[r2SCAN] AgMg7V8O16 (silver magnesium vanadium oxide) (space group P-1, no. 2): energy of formation = -2.45 eV/atom
[r2SCAN] La4GeSe3 (space group I4/mmm), (101) surface: surface energy = 0.84 J/m2
[r2SCAN+rVV10] ZnGa2SnAs4 (zinc gallium tin arsenide) (space group I-42m, no. 121): energy of formation = -0.34 eV/atom
[r2SCAN] La16OsO16Se3S8 (space group Cm, no. 8), (100) surface: surface energy = 0.66 J/m2